Calculated properties

AlNb2Mo (Fm-3m) by RPA@r2SCAN -> E − E(Immm) 39.75 meV/atom
CuSi (P63/mmc) by HSE06 (remark: doubtful: it includes the strain energy of another functional's geometry) -> E − E(Immm) 419.4 meV/atom
Mg2Au2Ga (P4/mbm) by rev-vdW-DF2 (remark: doubtful: it includes the strain energy of another functional's geometry) -> E − E(Immm) -15.80 meV/atom
Au3Ga (R3) by r²SCAN (remark: doubtful: it includes the strain energy of another functional's geometry) -> E − E(Immm) 6.25 meV/atom